At the PBEsol level, a (10-10) slab of Sc-Fe-Al compound Sc2Fe3Al (P63/mmc) (thickness t = 8.6 Å) shows a work function φ of 3.5 eV.
At the r2SCAN+rVV10 level, Ni substituting for Zr (NiZr) in zirconium trisulfide (P21/m) (substitution level 1/8) shows a ΔE_sub of 6.2 eV.